Q: What does transition-state theory on r²SCAN+rVV10 give for the reaction MoCl5 → MoCl4* + Cl* at a full inhibitor layer of phenylphosphonic acid (bound by PhPO3H2 → PC6H6O3* + ½ H2; 2.0 per nm²), less one molecule per cell, on clean W(110) surface (1.48 nm² supercell, gas pressure 10 Pa) (remark: not checked against measurements; from a constrained structure, not a true saddle; with estimated vibrations)?
A: The Arrhenius Ea of the reaction from the adsorbed state at 400 °C is 0.10 eV, the log10 of the frequency factor for reaction of the adsorbed molecule in s⁻¹ at 400 °C is 13.2, the decadic logarithm of the rate coefficient in s⁻¹ for reaction out of the adsorbed state at 400 °C is 12.4 and the log10 of the forward rate per site in s⁻¹ at 400 °C, ignoring the reverse reaction is 4.1.

Q: What does transition-state theory on r²SCAN+rVV10 give for bis(ethylcyclopentadienyl)ruthenium adsorbed on a full inhibitor layer of iodoethane (bound by EtI → C2H5* + I*; 1.7 per nm²) on TiN (100), bare (1.78 nm² supercell, gas pressure 10 Pa) (remark: not checked against measurements; with estimated vibrations)?
A: The log10 θeq of the intact molecule at 250 °C, neglecting reactions is 0.0.

Task: estimate the rev-vdW-DF2//r²SCAN+rVV10 result for the reaction HfCp(NMe2)3 → C11H22HfN3* + H* (by C-H scission; HfCp(NMe2)3 = (cyclopentadienyl)tris(dimethylamido)hafnium) at a full inhibitor layer of butyltrihydroxysilane (bound by Si(nBu)(OH)3 → SiC4H11O3* + ½ H2; 5.4 per nm²), less one molecule per cell, on clean Cu(111) surface (supercell area of 1.48 nm²) (remark: not checked against measurements; a surface atom is drawn up, over an unknown barrier; from a constrained structure, not a true saddle; the inhibitors move aside, over an unknown barrier; the reference layer relaxed to a lower form).
Answer: ΔE‡ relative to the separated reactants 3.21 eV, activation barrier relative to the adsorbed state 3.71 eV and transition-state energy difference between the inhibited and uninhibited surfaces (inhibited − uninhibited, each at its best site) 3.55 eV

Task: estimate the transition-state theory on r²SCAN+rVV10 result for Hf(NO3)4 adsorbed on a full inhibitor layer of butanethiol (bound by BuSH + OH* → C4H9S* + H2O; 3.3 per nm²), less one molecule per cell, on a-HfO2 (6.7 OH/nm²) (supercell area of 1.19 nm²) (remark: not checked against measurements; one patch of a glass that a learned potential made; with estimated vibrations).
Answer: Arrhenius E_des for intact molecular desorption at 250 °C 1.67 eV, base-10 logarithm of the Arrhenius A factor for non-dissociative desorption in s⁻¹ at 250 °C 19.4, log10 of the rate constant for non-dissociative desorption in s⁻¹ at 150 °C -0.6, log10 of the rate constant for non-dissociative desorption in s⁻¹ at 250 °C 3.3 and log10 of the rate constant for non-dissociative desorption in s⁻¹ at 350 °C 5.8

Task: estimate the r²SCAN+rVV10 result for (2,4-dimethylpentadienyl)(ethylcyclopentadienyl)ruthenium adsorbed on bare cubic TaN(100), distorted (1.54 nm² cell) (remark: crowded by its periodic images; its electronic state is in doubt; the adsorbed molecule has a nearly broken bond; the ideal slab's distortion is peculiar to this cell).
Answer: difference in cell dipole moment, after minus before adsorption (positive if its positive end points outward) 0.15 e Å, change in work function upon adsorption -0.15 eV, zero-point energy correction to the adsorption energy -0.15 eV and harmonic-limit adsorption entropy at 250 °C, 1 bar -234 J/(mol K)

Q: What does transition-state theory on optB88-vdW//r²SCAN+rVV10 give for the reaction Mo(CO)6 → Mo(CO)5* + CO* at a full inhibitor layer of ethanethiol (bound by EtSH → C2H5S* + ½ H2; 5.9 per nm²), less one molecule per cell, on clean Mo(110) surface (1.54 nm² supercell, gas pressure 10 Pa) (remark: not checked against measurements; from a constrained structure, not a true saddle; the inhibitors move aside, over an unknown barrier; the top may be a constrained point on the way into the layer; with estimated vibrations)?
A: The decadic logarithm of the rate coefficient in s⁻¹ for reaction out of the adsorbed state at 250 °C is -1.1.

Q: What does transition-state theory on rev-vdW-DF2//r²SCAN+rVV10 give for the reaction Ru(acac)(CO)2* + H2 → RuH(CO)2* + Hacac on Cu2O(100) with 5.6 bridging OH per nm² (a model of copper's native oxide), carrying the product of O-H* + Ru(acac)2(CO)2 → O-Ru(acac)(CO)2* + Hacac (1.43 nm² cell, gas at 10 Pa) (remark: not checked against measurements; the precursor's own reaction is doubtful; the reference surface relaxed to a lower form; the surface rearranged as it relaxed)?
A: The Arrhenius activation energy for product desorption into the gas phase at 250 °C is 1.32 eV and the log10(k_des/s⁻¹) of the gaseous product at 250 °C is 7.0.

Q: What does ωB97M-V//r²SCAN+rVV10 give for the reaction N-H* + Hf(MeCp)2Me(OMe) → N-Hf(MeCp)2Me* + MeOH (Hf(MeCp)2Me(OMe) = methoxo(methyl)bis(methylcyclopentadienyl)hafnium) on NH2/H-terminated Si(100)-(2×1) (one of each per dimer, all NH2 on the same side of the dimer row) (supercell area of 1.18 nm²) (remark: r2SCAN+rVV10 missed its lab check on barriers; a lower path may exist)?
A: The ΔE‡ relative to the separated reactants is 0.22 eV.

Task: estimate the transition-state theory on optB88-vdW//r²SCAN+rVV10 result for the reaction Ru(tmm)(CO)3 → Ru(tmm)(CO)2* + CO* (Ru(tmm)(CO)3 = tricarbonyl(trimethylenemethane)ruthenium) at a full inhibitor layer of imidazole (bound by imidazole → C3H3N2* + ½ H2; 4.4 per nm²) on bare Ru(0001) (1.57 nm² cell, gas at 10 Pa) (remark: not checked against measurements; a spectator ligand has slipped on or left its metal; the inhibitors move aside, over an unknown barrier; with estimated vibrations).
Answer: decadic logarithm of the rate coefficient in s⁻¹ for reaction out of the adsorbed state at 250 °C -9.7

Task: estimate the transition-state theory on r²SCAN+rVV10 result for the reaction N-H* + Hf(NMe2)4 → N-Hf(NMe2)3* + HNMe2 (Hf(NMe2)4 = tetrakis(dimethylamido)hafnium) on β-Si3N4(0001) with 6.0 Si-H and 6.0 NH per nm² (1.50 nm² cell, gas at 10 Pa) (remark: this method missed its lab check on sticking probabilities).
Answer: log10 of the site-normalised net rate (s⁻¹) at 150 °C, parallel reactions not considered -10.7, log10 of the site-normalised net rate (s⁻¹) at 250 °C, parallel reactions not considered -10.0, log10 of the site-normalised net rate (s⁻¹) at 350 °C, parallel reactions not considered -9.5 and log10 of the site-normalised net rate (s⁻¹) at 450 °C, parallel reactions not considered -9.1

Q: What does transition-state theory on rev-vdW-DF2//r²SCAN+rVV10 give for the reaction O-H* + Ru(chd)(CO)3 → O-Ru(CO)3(chd·H)* (Ru(chd)(CO)3 = tricarbonyl(1,3-cyclohexadiene)ruthenium) on amorphous WO3 slab with a surface OH density of 4.1 per nm², modeling the native oxide on tungsten (1.46 nm² supercell, gas pressure 10 Pa) (remark: this method missed its lab check on sticking probabilities; a higher saddle may lie on the way; one patch of a glass that a learned potential made)?
A: The Arrhenius Ea of the reaction from the adsorbed state at 250 °C is 0.73 eV, the decadic logarithm of the rate coefficient in s⁻¹ for reaction out of the adsorbed state at 250 °C is 4.8, the lg(k_rev/s⁻¹), T = 250 °C is 5.8 and the log10 of the forward rate per site in s⁻¹ at 250 °C, ignoring the reverse reaction is -3.9.

Q: What does r²SCAN+rVV10 give for the reaction O-H* + RuCp2 → O-Ru(C5H5)* + CpH (RuCp2 = bis(cyclopentadienyl)ruthenium) on hydroxylated rutile SnO2(110), with 4.7 terminal OH and 4.7 bridging OH per nm² (1.29 nm² cell) (remark: other bonds change too; sensitive to the slab's thickness)?
A: The H–C separation at the saddle point for the bond that forms is 1.11 Å, the Ru–O separation at the saddle point for the bond that forms is 2.85 Å, the O–H separation at the saddle point for the bond that breaks is 2.15 Å, the Ru-C interatomic distance at the TS geometry (min. of 5 bonds broken in the reaction) is 2.18 Å, the longest ruthenium–carbon distance in the transition state among the 5 such bonds broken in the reaction is 2.43 Å and the lower limit on the imaginary-mode wavenumber at the TS is 117 1/cm.

Q: What does transition-state theory on optB88-vdW//r²SCAN+rVV10 give for MoCl5 adsorbed on a full inhibitor layer of acetylacetone (enol) (bound by Hacac + OH* → C5H7O2* + H2O; 2.5 per nm²), less one molecule per cell, on disordered RuO2 on Ru(0001) with an OH density of 3.8 nm⁻² (ruthenium native-oxide model) (1.57 nm² supercell, gas pressure 10 Pa) (remark: not checked against measurements; its electronic state is in doubt; one patch of a glass that a learned potential made; with estimated vibrations)?
A: The log10 θeq of the intact molecule at 400 °C, neglecting reactions is 0.0.

Task: estimate the transition-state theory on rev-vdW-DF2//r²SCAN+rVV10 (no better than guessing on published processes) result for the initial uptake of Si(NCO)4 with no inhibitor on pristine Cu(111) compared with an amorphous Si3N4 surface carrying 4.3 NH2 and 4.3 NH groups per nm² (at 10 Pa precursor) (remark: this method missed its lab check on sticking probabilities; first steps on ideal surfaces, not a film's selectivity; one patch of a glass that a learned potential made; the slab has a lower form; this approach missed its lab check on selectivity; uptake on Cu(111) may be too high).
Answer: log10 of the uptake rate ratio of Cu(111) to Si3N4 at 150 °C -9.3

Q: What does optB88-vdW//r²SCAN+rVV10 give for the reaction Zr(NMe2)4 → Zr(NMe2)3* + NMe2* (Zr(NMe2)4 = tetrakis(dimethylamido)zirconium) at a full inhibitor layer of acetylacetone (enol) (bound by Hacac + OH* → C5H7O2* + H2O; 3.0 per nm²) on hydroxylated monoclinic ZrO2(-111), with 4.5 bridging OH per nm² (1.33 nm² cell) (remark: not checked against measurements; from a constrained structure, not a true saddle)?
A: The ΔE‡ relative to the separated reactants is 3.13 eV, the activation barrier relative to the adsorbed state is 3.98 eV and the transition-state energy difference between the inhibited and uninhibited surfaces (inhibited − uninhibited, each at its best site) is 4.56 eV.

Task: estimate the transition-state theory on optB88-vdW//r²SCAN+rVV10 result for the reaction HfCp2Cl2 → C10H9Cl2Hf* + H* (by C-H scission; HfCp2Cl2 = dichlorobis(cyclopentadienyl)hafnium) on clean Co(0001) surface (0.84 nm² supercell, gas pressure 10 Pa) (remark: r2SCAN+rVV10 missed its lab check on sticking probabilities; assumes that the H is carried off; crowded by its periodic images; the adsorbed molecule has a nearly broken bond; with estimated vibrations).
Answer: log10 of the site-normalised net rate (s⁻¹) at 150 °C, parallel reactions not considered 2.4, log10 of the site-normalised net rate (s⁻¹) at 250 °C, parallel reactions not considered 3.8, log10 of the site-normalised net rate (s⁻¹) at 350 °C, parallel reactions not considered 3.9 and log10 of the site-normalised net rate (s⁻¹) at 450 °C, parallel reactions not considered 3.4

Q: What does transition-state theory on r²SCAN+rVV10 give for the reaction Ge-H* + Ru(EtCp)2 → Ge-Ru(EtCp)* + EtCpH (Ru(EtCp)2 = bis(ethylcyclopentadienyl)ruthenium) on germanium (100) surface, 2×1 dimer reconstruction, with one hydrogen atom on each dimer atom (1.28 nm² supercell, gas pressure 10 Pa) (remark: this method missed its lab check on sticking probabilities; a lower path may exist; with estimated vibrations)?
A: The log10 of the frequency factor for reaction of the adsorbed molecule in s⁻¹ at 250 °C is 12.6 and the decadic logarithm of the rate coefficient in s⁻¹ for reaction out of the adsorbed state at 250 °C is -1.8.

Task: estimate the transition-state theory on rev-vdW-DF2//r²SCAN+rVV10 result for tricarbonyl(trimethylenemethane)ruthenium adsorbed on a full inhibitor layer of (dimethylamino)dimethyl(3,3,3-trifluoropropyl)silane (bound by SiMe2(C2H4CF3)(NMe2) + H* → SiC5H10F3* + C2H7N; 2.1 per nm²), less one molecule per cell, on a-SiO2 (4.1 OH/nm²) (supercell area of 1.45 nm²) (remark: not checked against measurements; one patch of a glass that a learned potential made; the slab has a lower form; with estimated vibrations).
Answer: Arrhenius E_des for intact molecular desorption at 250 °C 0.48 eV, log10 of the rate constant for non-dissociative desorption in s⁻¹ at 150 °C 11.8 and log10 of the rate constant for non-dissociative desorption in s⁻¹ at 250 °C 12.9

Q: What does r²SCAN+rVV10 give for the reaction MoCl5 → MoCl4* + Cl* at a full inhibitor layer of phenylphosphonic acid (bound by PhPO3H2 + OH* → PC6H6O3* + H2O; 3.6 per nm²) on amorphous Al2O3 with 7.2 OH per nm² (1.11 nm² cell) (remark: not checked against measurements; a higher saddle may lie on the way; an unconfirmed saddle; one patch of a glass that a learned potential made; the slab has a lower form)?
A: The ΔE‡ relative to the separated reactants is 1.88 eV, the activation barrier relative to the adsorbed state is 2.84 eV and the transition-state energy difference between the inhibited and uninhibited surfaces (inhibited − uninhibited, each at its best site) is 3.64 eV.

Task: estimate the transition-state theory on optB88-vdW//r²SCAN+rVV10 result for MoCl5 adsorbed on a full inhibitor layer of pyridine (bound by pyridine → C5H4N* + H*; 2.0 per nm²), less one molecule per cell, on model native oxide of Mo: a-MoO3, 4.1 OH nm⁻² (supercell area of 1.46 nm²) (remark: not checked against measurements; its electronic state is in doubt; one patch of a glass that a learned potential made; with estimated vibrations).
Answer: Arrhenius E_des for intact molecular desorption at 400 °C 1.82 eV, log10 of the rate constant for non-dissociative desorption in s⁻¹ at 250 °C 0.3, log10 of the rate constant for non-dissociative desorption in s⁻¹ at 400 °C 4.3 and log10 of the rate constant for non-dissociative desorption in s⁻¹ at 550 °C 6.7